{"compound": "thiophene adsorbed on bare cubic TaN(100), distorted", "system": "coverage 0.65 × 10¹⁴ cm⁻², molecular state", "method": "rev-vdW-DF2", "remark": "the thin slab distorts; the surface is metastable, as it has a lower form", "shortest C-Ta bond length between adsorbate and surface [Å]": 2.31}